Calculated properties

* Pb2HgS2Br2 [C2/m]: DFT (LDA) (remark: doubtful: it relaxed to a cell whose proportions differ from the given one's by over 8%) volume 28.0 Å³ per atom
* ZrNbSn2Te8 [#6]: rev-vdW-DF2 volume 31.0 Å³ per atom